Computed values

Task: estimate the r²SCAN result for a (20-21)-oriented surface of Ti7Hf (space group P-6m2, No. 187).
Answer: γ_surf 2.07 J/m2

Task: estimate the r²SCAN result for the (221) surface of Nb3Zn (space group Pm-3n).
Answer: γ_surf 2.15 J/m2

Q: What does r2SCAN+rVV10 give for a (100)-oriented surface of Bi4In3CdLi (space group P-43m, No. 215)?
A: The γ_surf is 0.49 J/m2.

Q: What does r²SCAN give for the (0001) surface of Lu2CoRu3 (space group R-3m)?
A: The γ_surf is 2.09 J/m2.

Task: estimate the r²SCAN result for a (01-12)-oriented surface of NiFe3Ge4 (space group R3, No. 146).
Answer: γ_surf 1.03 J/m2

Q: What does r²SCAN give for a (01-2)-oriented surface of Al6Ca10Si13N30 (space group P1, No. 1) (remark: may be polar)?
A: The γ_surf is 1.60 J/m2.

Q: What does r²SCAN give for the (01-15) surface of BaIn2Pb2Sb2 (space group R-3m)?
A: The γ_surf is 0.36 J/m2.

Q: What does r2SCAN+rVV10 give for a (111)-oriented surface of HgNa2Te2 (space group I-42d, No. 122) (remark: perhaps lowered by a distortion)?
A: The γ_surf is 0.34 J/m2.

Q: What does r2SCAN+rVV10 give for a (10-17)-oriented surface of K2Sb2Te3 (space group R-3m, No. 166) (remark: perhaps lowered by a distortion)?
A: The γ_surf is 0.05 J/m2.

Task: estimate the r²SCAN result for a (110)-oriented surface of Ru2MnTi (space group Fm-3m, No. 225).
Answer: γ_surf 2.40 J/m2

Q: What does r²SCAN give for a (102)-oriented surface of Fe4Mn3CrTi3Zr (space group Pm, No. 6)?
A: The γ_surf is 2.31 J/m2.

Task: estimate the r²SCAN result for a (103)-oriented surface of AlNbRh2 (space group P4/mmm, No. 123).
Answer: γ_surf 2.46 J/m2

Q: What does PBEsol give for the (201) surface of Co2Rh (space group Pnma)?
A: The γ_surf is 2.73 J/m2.

Q: What does r²SCAN give for a (0001)-oriented surface of BiPb7Pd8CoZr8 (space group R3m, No. 160)?
A: The γ_surf is 1.32 J/m2.

Q: What does r²SCAN give for a (311)-oriented surface of SrNa2Ge (space group Fm-3m, No. 225) (remark: perhaps lowered by a distortion)?
A: The γ_surf is 0.34 J/m2.

Task: estimate the r2SCAN+rVV10 result for a (001)-oriented surface of Sn3Pb5TiRb2Cs10S4 (space group P-1, No. 2).
Answer: γ_surf 0.22 J/m2

Task: estimate the r²SCAN result for a (01-12)-oriented surface of Al2NiSiO6 (space group R3, No. 146) (remark: may be polar).
Answer: γ_surf 1.88 J/m2

Q: What does r²SCAN give for a (11-20)-oriented surface of Al4Cr4V3Nb (space group P-3m1, No. 164)?
A: The γ_surf is 2.07 J/m2.

Q: What does r²SCAN give for the (001) surface of SrMn2ScAsO3 (space group I4mm) (remark: may be polar)?
A: The γ_surf is 1.19 J/m2.

Task: estimate the r²SCAN result for a (130)-oriented surface of Mo4CP2 (space group Pbam, No. 55).
Answer: γ_surf 1.88 J/m2

Q: What does r2SCAN+rVV10 give for a (010)-oriented surface of V2Cs2Te2S (space group Cmmm, No. 65)?
A: The γ_surf is 0.15 J/m2.

Task: estimate the r2SCAN+rVV10 result for the (001) surface of B2S2O9 (space group C2).
Answer: γ_surf 0.12 J/m2

Q: What does r²SCAN give for a (311)-oriented surface of Zn2Mn (space group Fd-3m, No. 227)?
A: The γ_surf is 1.34 J/m2.

Task: estimate the r²SCAN result for a (110)-oriented surface of Y2BC2H (space group Pnma, No. 62).
Answer: γ_surf 1.28 J/m2

Task: estimate the r²SCAN result for a (01-13)-oriented surface of Sc2MgNa2Te5 (space group P3m1, No. 156).
Answer: γ_surf 0.42 J/m2

Q: What does r2SCAN+rVV10 give for the (001) surface of tetragonal MnCuAs (space group P4/nmm)?
A: The γ_surf is 0.89 J/m2.

Q: What does r²SCAN give for a (01-12)-oriented surface of AgAcO2 (space group R-3m, No. 166)?
A: The γ_surf is 0.55 J/m2.

Q: What does r²SCAN give for a (111)-oriented surface of BiAgF4 (space group I4_1/amd, No. 141)?
A: The γ_surf is 0.36 J/m2.

Task: estimate the r²SCAN result for the (100) surface of MnCoSi2 (space group P21).
Answer: γ_surf 1.86 J/m2

Q: What does r²SCAN give for the (110) surface of Ca2BN2H (space group Pnma)?
A: The γ_surf is 0.84 J/m2.

Task: estimate the PBEsol result for a (11-21)-oriented surface of Fe4WNb (space group P6_3mc, No. 186).
Answer: γ_surf 3.46 J/m2

Task: estimate the r2SCAN+rVV10 result for a (110)-oriented surface of SnHgLi2Te4 (space group Pmn2_1, No. 31).
Answer: γ_surf 0.26 J/m2